DFT results

Crystal; Theory; Energy change from the start [eV]
Si: the Si(001) surface with 1 F, 1 Si and 1 H added, structure 4b74e0; PBEsol; -0.74
HfO2: polar orthorhombic HfO2 with 1 Si, 1 Y and 1 H added, and 2 Hf removed, structure 93849d; PBEsol; 0.37